First-principles data

Within transition-state theory on optB88-vdW//r2SCAN+rVV10, TiCl4 adsorbed on methylated a-SiO2 slab modeling SiOCH, bearing 2.8 Si-CH3 groups and 1.4 OH groups per nm² (in-plane cell area 1.45 nm², pressure of the gas 10 Pa) (remark: not checked against measurements; one patch of a glass that a learned potential made; the slab may have a lower form) is found to have a log10(θ) at adsorption-desorption equilibrium for the intact molecule, 250 °C, reactions ignored of -7.4. Within transition-state theory on optB88-vdW//r2SCAN+rVV10, trichloro(cyclopentadienyl)hafnium adsorbed on a full inhibitor layer of aniline (bound by aniline → C6H6N* + ½ H2; 1.9 per nm²) on bare Ru(0001) (1.57 nm² cell, gas at 10 Pa) (remark: not checked against measurements; with estimated vibrations) is found to have a log10(θ) at adsorption-desorption equilibrium for the intact molecule, 250 °C, reactions ignored of 0.0. H2 adsorbed on a full inhibitor layer of benzenethiol (bound by PhSH + OH* → C6H5S* + H2O; 2.7 per nm²) on amorphous Al2O3 with 7.2 OH/nm² (in-plane cell area 1.11 nm², pressure of the gas 10 Pa) was studied in transition-state theory on ωB97M-V//r2SCAN+rVV10 (remark: r2SCAN+rVV10 missed its lab check on layers' densities and losses; includes a surface proton's move; one patch of a glass that a learned potential made; the reference surface relaxed to a lower form; the slab has a lower form), where its log10(θ) at adsorption-desorption equilibrium for the intact molecule, 250 °C, reactions ignored equals -8.6. H2 adsorbed on β-Si3N4(0001) with 6.0 OH and 6.0 NH per nm², carrying the product of O-H* + MoO2Br2 → O-MoO2Br* + HBr (in-plane cell area 1.50 nm², pressure of the gas 10 Pa) was studied in transition-state theory on ωB97M-V//r2SCAN+rVV10 (remark: not checked against measurements; the reference surface relaxed to a lower form; the slab has a lower form), where its log10(θ) at adsorption-desorption equilibrium for the intact molecule, 250 °C, reactions ignored equals -7.8. Within transition-state theory on optB88-vdW//r2SCAN+rVV10, MoF6 adsorbed on clean (110) facet of W (in-plane cell area 1.13 nm², pressure of the gas 10 Pa) (remark: not checked against measurements) is found to have a log10(θ) at adsorption-desorption equilibrium for the intact molecule, 250 °C, reactions ignored of 0.0. Within transition-state theory on r2SCAN+rVV10, MoOCl4 adsorbed on a full inhibitor layer of aniline (bound by aniline → C6H6N* + ½ H2; 2.6 per nm²), less one molecule per cell, on clean (110) facet of Mo (in-plane cell area 1.54 nm², pressure of the gas 10 Pa) (remark: not checked against measurements; with estimated vibrations) is found to have a log10(θ) at adsorption-desorption equilibrium for the intact molecule, 400 °C, reactions ignored of 0.0.